DFT results

We ran RPBE//r²SCAN+rVV10 on the reaction HfCp(NMe2)3 → Hf(C5H5)(NMe2)2* + NMe2* (HfCp(NMe2)3 = (cyclopentadienyl)tris(dimethylamido)hafnium) on clean Ir(111) surface (A = 1.02 nm² per cell) (remark: not checked against measurements; the path is probably at a poor site) and found that its ΔE, separated reactants → adsorbed products, annealed surface is 0.99 eV.
We ran rev-vdW-DF2//r²SCAN+rVV10 on the reaction [C6H5O]* + Ru(tmm)(CO)3 → [C6H5O]Ru(tmm)(CO)2* + CO (Ru(tmm)(CO)3 = tricarbonyl(trimethylenemethane)ruthenium) at a full inhibitor layer of phenol (bound by phenol → C6H5O* + H*; 1.7 per nm²), less one molecule per cell, on a-Si$_{3}$N$_{4}$ with 4.3 NH$_{2}$/nm² and 4.3 NH/nm² (A = 1.16 nm² per cell) (remark: not checked against measurements; its edge-sharing tetrahedra may be unusually reactive; one patch of a glass that a learned potential made; the slab has a lower form) and found that its energy change of reaction from isolated reactants to adsorbed products is 1.11 eV and its net reaction energy with reactants and products at infinite separation is 1.37 eV.
When (2,4-dimethylpentadienyl)(ethylcyclopentadienyl)ruthenium adsorbed on bare Co(0001) (0.84 nm² cell) is calculated with r²SCAN+rVV10 (remark: a lower, reacted state exists), the molecular ΔE$_{ads}$ (negative for binding) is -1.24 eV.
We ran rev-vdW-DF2//r²SCAN+rVV10 on WF6 adsorbed on a full inhibitor layer of acetylacetone (enol) (bound by Hacac → C5H7O2* + ½ H2; 2.7 per nm²), less one molecule per cell, on clean W(110) surface (A = 1.48 nm² per cell) (remark: not checked against measurements) and found that its molecular ΔE$_{ads}$ (negative for binding) is -2.02 eV.
When the reaction O-H* + MoO2Cl2 → O-MoO2Cl* + HCl at a full inhibitor layer of butylsilane (bound by SiH3(nBu) + H* → SiC4H11* + H2; 2.7 per nm²), less one molecule per cell, on amorphous Al2O3 with 7.2 OH per nm² (1.11 nm² cell) is calculated with optB88-vdW//r²SCAN+rVV10 (remark: not checked against measurements; one patch of a glass that a learned potential made; the slab has a lower form), the energy change of reaction from isolated reactants to adsorbed products is -0.55 eV.
We ran HSE06-D3(BJ)//r²SCAN+rVV10 on the reaction [C4H9S]* + GaMe3 → Me* + [C4H9S]GaMe2 (GaMe3 = trimethylgallium) at a full inhibitor layer of butanethiol (bound by BuSH + OH* → C4H9S* + H2O; 3.3 per nm²) on amorphous HfO$_{2}$ with 6.7 OH per 100 Å² of surface (A = 1.19 nm² per cell) (remark: not checked against measurements; from a constrained structure, not a true saddle; one patch of a glass that a learned potential made; the products lie above the transition state) and found that its E$_{TS}$ − E(separated reactants) is 0.24 eV.
When the reaction O-[C3H9Si]* + GaMe3 → O-GaMe2* + [C3H9Si]Me (GaMe3 = trimethylgallium) at a full inhibitor layer of (dimethylamino)trimethylsilane (bound by SiMe3(NMe2) + H* → SiC3H9* + C2H7N; 2.8 per nm²) on amorphous SiO2 with 4.1 OH per nm² (1.45 nm² cell, gas at 10 Pa) is calculated with transition-state theory on optB88-vdW//r²SCAN+rVV10 (remark: not checked against measurements; one patch of a glass that a learned potential made; the slab has a lower form; with estimated vibrations), the common logarithm of the net per-site reaction rate in s⁻¹ at 150 °C, competition from other reactions ignored is -22.6, the common logarithm of the net per-site reaction rate in s⁻¹ at 250 °C, competition from other reactions ignored is -18.8 and the common logarithm of the net per-site reaction rate in s⁻¹ at 350 °C, competition from other reactions ignored is -16.3.
When the reaction Ti(NMe2)4 → Ti(NMe2)3* + NMe2* (Ti(NMe2)4 = tetrakis(dimethylamido)titanium) on non-crystalline RuO$_{2}$ skin on Ru(0001) carrying 3.8 OH groups per nm² (native oxide of ruthenium, modelled) (A = 1.57 nm² per cell) is calculated with optB88-vdW//r²SCAN+rVV10 (remark: not checked against measurements; its electronic state is in doubt; one patch of a glass that a learned potential made; other bonds change too), the ΔE, separated reactants → adsorbed products, annealed surface is -2.39 eV.